First-principles data

1. hexagonal SrIn2As2 (space group P6_3/mmc, No. 194): optB86b-vdW mean atomic volume 28.5 A^3/atom